AlLaBa3GeO8 [Pc] / DFT (r2SCAN) / magnetization M 0.00 μ_B/atom
SiTe2 [I-42d] / AFQMC on the volume (against r2SCAN) / auxiliary-field quantum Monte Carlo correction to the volume -5.7 %
ordered Mg0.5Cd0.5I2 [P-3m1] / r2SCAN+rVV10 / bulk modulus B_0 18 GPa
GeSeS [P2_1/c], carriers: holes / hybrid DFT (HSE06) / HSE06 hole effective mass along the lightest direction 0.60 mₑ / HSE06-calculated hole mass m_h along the highest-mass direction 4.58 mₑ / assured hole DOS mass m_dh calculated with the HSE06 hybrid functional 1.55 mₑ / hole Fermi surface complexity factor (HSE06) 1.8 / assured HSE06 complexity factor for holes 1.6 / min[E_VB1(k) − E_VB2(k)] for the top two valence bands near the VBM (HSE06) 0.14 eV
GaMgLi2 [F-43m], (1 0 0) surface / DFT (r2SCAN) / surface energy per unit area 0.92 J/m2
AlGe3Sb [Pnma], (201) surface / r2SCAN+rVV10 / surface energy per unit area 0.99 J/m2
Ir3CuO8 [Cmmm] / DFT (r2SCAN) / E_f -0.87 eV/atom
TaNb2Se [P4/nmm], (001) surface / DFT (PBEsol) / surface energy per unit area 0.09 J/m2